DFT results

With rMS-RPBEl, we obtain for the WP₄(001) surface (C2/c, No. 15) (d_slab = 10.9 Å) a work function Φ of 4.86 eV.
Calculations on Ta₂Ti₃C₅ (Immm, No. 71) with PET-OMat-S (machine-learned potential) yield an atomic volume of 10.6 Å3/atom.
Calculations on ZrVS₄ (Pc, No. 7) with HSE03 (remark: doubtful) yield a theoretical band gap of 0.21 eV.
Calculations on Ge at the P position (Ge_P) (next to 4 N) in P₄N₆O (Pnnm, No. 58) (1/16 substitution) with r2SCAN yield an a of 6.199 Å, a length of lattice vector b of 6.865 Å, a cell length c of 6.880 Å, a ⟨d_NN⟩ (dopant site, 4-fold coordination) of 1.790 Å and a volume change per atom of 2.057 %.